Compound, Symmetry, Case, Method, Remark, Highest Γ-point phonon frequency [cm-1]
Ta3WCo2, "Fmm2, no. 42", "(001) plane strained biaxially by +1.5%, remaining dimensions unchanged", r²SCAN, without LO-TO splitting, 331